Computed values

Ca3YIn2 (Pmc21) by r2SCAN -> calculated electronic band gap 0.00 eV
MgScGaS4 (Imma) by r2SCAN -> stiffness coefficient c44 48.5 GPa, stiffness coefficient c55 49.0 GPa, stiffness coefficient c66 30.9 GPa
CsF6NiTl (Imma, orthorhombic) by r2SCAN+U -> absolute value of the spin moment μS at the Ni site (SOC included) 1.73 Bohr magnetons
Sn4Y3 (Cmcm, orthorhombic), Sn-119 Mossbauer data by r2SCAN -> site-averaged isomer shift δIS (CaSnO3 or SnO2 reference) 2.04 mm/s
Ga2InMg3 (P4/mmm, tetragonal) by r2SCAN -> shear modulus G 21.5 GPa, Young's modulus (Y) 56.6 GPa, ν 0.32, calculated density 4.54 g/cm3, incompressibility K 51.0 GPa, universal elastic anisotropy index 0.18
C8H12O6P2 (P21/c, monoclinic) by r2SCAN+rVV10 shifted to the HSE06 gap -> refractive index at 589 nm at 48° to the c axis 1.64, refractive index nb at 589 nm 1.67, refractive index at 589 nm in a direction 18° from the a axis 1.81
CuInS2 (P3m1, trigonal) by r2SCAN -> ε1 at 633 nm 9.3, ε″(633 nm) 2.7
Cs3Dy3S8Zr (R-3m, rhombohedral) by r2SCAN+rVV10 shifted to the HSE06 gap -> refractive index n (λ → ∞) 2.22, ion-clamped dielectric constant 4.92, 589 nm refractive index 2.35, Δn(λ → ∞) 0.112, birefringence at 589 nm 0.154, lowest photon energy with direct absorption coefficient α_dir ≥ 1 μm⁻¹ 3.01 eV
Mn3O16P4Ti (Pm, monoclinic) by r2SCAN+U -> pressure coefficient of the band gap dE_g/dP -40.1 meV/GPa, calculated volume deformation potential of the band gap aV 1.91 eV, calculated aV (lowest direct gap) 2.17 eV, volume dependence of the magnetic moment, ∂ln m/∂ln V 0.12, incompressibility K 47.5 GPa
AsCa2InSb (P21/m, monoclinic) by r2SCAN+rVV10 -> stiffness coefficient c44 28.8 GPa, stiffness coefficient c55 25.2 GPa, stiffness coefficient c66 26.0 GPa, stiffness coefficient c15 -3.5 GPa, stiffness coefficient c25 5.2 GPa, stiffness coefficient c35 -5.5 GPa
Ba2Cd (I4/mmm, tetragonal) by r2SCAN+rVV10 -> Fermi-level DOS projected onto Ba 5d orbitals (per eV per Ba atom) 1.09, Fermi-level DOS projected onto Cd 4d orbitals (per eV per Cd atom) 0.011
Mg5Pd6Sn (Cmmm) by r2SCAN -> average net Bader charge per Mg atom 1.59 e, average net Bader charge per Pd atom -1.39 e, average net Bader charge per Sn atom 0.37 e